rubidium silver calcium fluoride Rb3Ag2CaF9 (P-3m1, trigonal) by r²SCAN → electron effective mass 4.20 m_e
BaPdIn (P213) by r²SCAN → absolute value of the nuclear quadrupole coupling constant of palladium 153 MHz, highest Pd NQR frequency 46.0 MHz, principal EFG component Vzz at the In site 16.2 ×10²¹ V/m², η of the EFG at In 0.00, absolute value of the nuclear quadrupole coupling constant of indium 303 MHz, highest In NQR frequency 50.5 MHz
LN (LiNbO3) (Pnma, orthorhombic) by r²SCAN → electron occupation of the 4d subshell per niobium atom 2.5, centroid of the occupied Nb 4d PDOS (E_VBM = 0) -3.40 eV, electron occupation of the 2p subshell per oxygen atom 4.9, centroid of the occupied O 2p PDOS (E_VBM = 0) -1.90 eV
intermetallic SrMg3Ag2 (P6/mmm, hexagonal) by r²SCAN → E_form -0.19 eV atom⁻¹